DFT results

r2SCAN+rVV10 gives a NiB(110) [Cmcm]/MnTe(0001) [P6₃/mmc] stack, lattice match 3 a shortest distance across of 2.25 Å and an interface dipole of -0.598 eV.